First-principles data

Sc$_{2}$Pd$_{4}$ZnIn in C2/m, ordered variant in C2/m
functional: r2SCAN meta-GGA
density: 8.657 g/cm³
mean distance to the nearest neighbour: 2.740 Å
lattice constant a: 7.925 Å
lattice constant b: 13.57 Å
lattice constant c: 7.940 Å
β of the conventional cell: 110.3 °

Mo$_{3}$Co$_{2}$NiSi$_{3}$ in P3m1, -1% axial strain in the [1$\bar{1}$00] direction
functional: r2SCAN meta-GGA
density of states within about 0.2 eV of the Fermi level: 0.527 states/eV per atom
energy relative to the unstrained cell: 0.395 meV/atom
uniaxial stress, positive in tension: -1.023 GPa

La$_{4}$Os$_{4}$AlGa in C2
functional: WC
density of states within about 0.2 eV of the Fermi level: 0.791 states/eV per atom

Li2TcF6 in P-3m1
functional: r2SCAN+rVV10
remark: doubtful: the average over energy may be far from the value at the Fermi level itself, and can even change the other way
density of states within about 0.2 eV of the Fermi level: 1.756 states/eV per atom

RbZn$_{2}$I$_{5}$ in C2
functional: DFT (PBEsol)
remark: without LO-TO splitting
highest zone-center phonon frequency: 207 cm-1

Cu$_{2}$ZnSiS$_{4}$ in Pc, -1.5% axial strain in the [100] direction
functional: r2SCAN meta-GGA
calculated smallest direct gap: 2.231 eV
experiment: unstrained Cu2ZnSiS4 (wurtz-stannite, Pmn21): smallest direct gap = 3.48 eV (single crystal, E parallel to c, extrapolated to 0 K, piezoreflectance)

C$_{20}$H$_{14}$MnS$_{10}$ in P$\bar{1}$
functional: rVV10
volume: 13.1 Å³/atom

Sc$_{3}$Sb$_{2}$Te in P$\bar{3}$m1, at the lattice parameters of Y$_{3}$Sb$_{2}$Te
functional: AM05
density of states within about 0.2 eV of the Fermi level: 0.472 states/eV per atom

CSe$_{2}$ in P4$_{2}$/mnm, P = 4.5 GPa
functional: r2SCAN+rVV10
remark: without LO-TO splitting
highest zone-center phonon frequency: 1301 cm-1

KLiSn4Cl10 in I422
functional: rev-vdW-DF2
remark: doubtful: it includes the strain energy of another functional's geometry
formation energy: -1.35 eV/atom

Heusler TaCo$_{2}$Al, (001) in-plane biaxial strain of +1%
functional: BLYP
remark: doubtful: the smearing may have much effect on the result
net magnetic moment: 0.50 μB/atom
experiment: unstrained TaCo2Al (L2_1, Fm-3m): saturation moment per atom = 0.375 μB

CClN in I4mm, at 6 GPa
functional: vdW-DF3-opt2
calculated band gap: 3.81 eV

TiCu$_{3}$Al$_{2}$ in P6$_{3}$/mmc
functional: PBEsol+DMFT
largest lasting moment of a d shell in the paramagnet: 0.254 μB
largest instantaneous moment of a d shell: 1.695 μB
mass enhancement of the quasiparticles: 1.158

Pb2SeTe in P3m1
functional: optB88-vdW
volume: 40.4 Å³/atom

Pb2BiI in R-3m
functional: MACE-MPA-0 (machine-learned potential)
elastic constant C44: 14.66 GPa
Poisson's ratio (Hill average): 0.337
longitudinal speed of sound in a polycrystal: 2.310 km/s
transverse speed of sound in a polycrystal: 1.145 km/s
elastic Debye temperature: 112.7 K

CuCr$_{4}$AlSe$_{8}$ in F$\bar{4}$3m, -2% axial strain in the [110] direction
functional: DFT (PBEsol)
density: 5.585 g/cm³
mean distance to the nearest neighbour: 2.415 Å
shortest distance from Al to its first shell of neighbours: 2.402 Å
longest distance from Al to its first shell of neighbours: 2.413 Å
mean transverse strain: 0.642 %